DFT results

We ran DFT-r2SCAN on triclinic Li₉Cs₆S₂Br₁₃ [#1] (middle one of the dopant pairs) and found that its pair binding energy (negative = bound) is -1.738 eV.
We ran vdW-DF-cx on triclinic Ni₂B₂ClF₉ [#1] (two widely spaced dopants) (remark: not the ground state; doubtful: it includes the strain energy of another functional's geometry) and found that its pair binding energy (negative = bound) is 0.305 eV.
When PdB11Si4 [P1] (close pair) is calculated with DFT-HSE06 (remark: doubtful: it includes the strain energy of another functional's geometry), the pair binding energy (negative = bound) is -4.885 eV.
When triclinic SnBGe₁₀ [#1] (two dopants in close proximity) is calculated with DFT-PBEsol (remark: doubtful), the pair binding energy (negative = bound) is 0.085 eV.
When Sc11Ti2Cu13O26 [P-1] (close pair) is calculated with DFT-r2SCAN (remark: doubtful: the cells may differ in a second way, such as a distortion that only some of them made, so their differences needn't come from the stated change), the pair binding energy (negative = bound) is -0.604 eV.
We ran r2SCAN+SOC on monoclinic SnIn₅Se₆ [#8] (two widely spaced dopants) (remark: doubtful: it includes the strain energy of another functional's geometry) and found that its pair binding energy (negative = bound) is 0.763 eV.
When triclinic La₃Sr₃Na₃O₂F₁₆ [#1] (two widely spaced dopants) is calculated with PET-OMat-S (machine-learned potential), the pair binding energy (negative = bound) is 0.110 eV.
We ran GFN1-xTB (tight binding) on monoclinic Nb₆CS₇ [#6] (two widely spaced dopants) (remark: doubtful: it includes the strain energy of another functional's geometry) and found that its pair binding energy (negative = bound) is 0.069 eV.
We ran r2SCAN+SOC on Ti8Al7Ge [Fmmm] (middle pair) (remark: doubtful: it includes the strain energy of another functional's geometry) and found that its pair binding energy (negative = bound) is 0.047 eV.
We ran DFT-PBEsol on Zn15CdS10Te6 [P3m1] (far pair) and found that its pair binding energy (negative = bound) is -0.042 eV.
When monoclinic In₇TiAs₅Sb₃ [#8] (two dopants in close proximity) is calculated with DFT-PBEsol (remark: doubtful: the cells may differ in a second way, such as a distortion that only some of them made, so their differences needn't come from the stated change), the pair binding energy (negative = bound) is -0.286 eV.
We ran DFT-HSE06 on Mg3Sc5MnSi6 [C2/m] (far pair) (remark: doubtful: it includes the strain energy of another functional's geometry) and found that its pair binding energy (negative = bound) is -0.182 eV.
We ran PET-OMat-S (machine-learned potential) on trigonal Mn₃Ag₃Na₃Te₅S [#143] (two widely spaced dopants) (remark: not the ground state) and found that its pair binding energy (negative = bound) is -0.049 eV.
We ran DFT (LDA) on orthorhombic In₅ZnAs₅Sb [#42] (two widely spaced dopants) (remark: doubtful: it includes the strain energy of another functional's geometry) and found that its pair binding energy (negative = bound) is -0.079 eV.
We ran MACE-MPA-0+D3(BJ) (machine-learned potential) on monoclinic PdIn₇Sb₈ [#8] (two dopants in close proximity) and found that its pair binding energy (negative = bound) is 0.127 eV.
When triclinic Al₅Ga₂SiP₂Sb₆ [#1] (two widely spaced dopants) is calculated with r2SCAN+D3(BJ) (remark: doubtful: it includes the strain energy of another functional's geometry), the pair binding energy (negative = bound) is -0.154 eV.
We ran TPSS on monoclinic Pt₂Nb₂S₇Br [#8] (two widely spaced dopants) (remark: doubtful: it includes the strain energy of another functional's geometry) and found that its pair binding energy (negative = bound) is 0.980 eV.
When orthorhombic TiSr₅BaO₈ [#71] (two widely spaced dopants) is calculated with WC (remark: doubtful: it includes the strain energy of another functional's geometry), the pair binding energy (negative = bound) is -0.056 eV.
When triclinic Pt₃Na₃K₃SbTe₅ [#1] (two widely spaced dopants) is calculated with r2SCAN+rVV10 (remark: doubtful: it includes the strain energy of another functional's geometry), the pair binding energy (negative = bound) is -0.009 eV.
When monoclinic Bi₆S₁₁I [#12] (two dopants in close proximity) is calculated with r2SCANh (remark: doubtful: it includes the strain energy of another functional's geometry), the pair binding energy (negative = bound) is -1.889 eV.
We ran PET-OMAD-S (machine-learned potential) on triclinic Fe₄YP₁₀Se₂ [#1] (two widely spaced dopants) and found that its pair binding energy (negative = bound) is 0.133 eV.
We ran DFT-HSE06 on cubic In₇MgAu₄ [#227] (two widely spaced dopants) (remark: doubtful: it includes the strain energy of another functional's geometry) and found that its pair binding energy (negative = bound) is 0.106 eV.
When Sr4Zn3SF13 [P-62m] (middle pair) is calculated with vdW-DF-cx (remark: doubtful: it includes the strain energy of another functional's geometry), the pair binding energy (negative = bound) is 0.441 eV.
When monoclinic Bi₂Cd₉Mg₆Se₁₃ [#8] (two widely spaced dopants) is calculated with BEEF-vdW (remark: doubtful: it includes the strain energy of another functional's geometry), the pair binding energy (negative = bound) is 0.427 eV.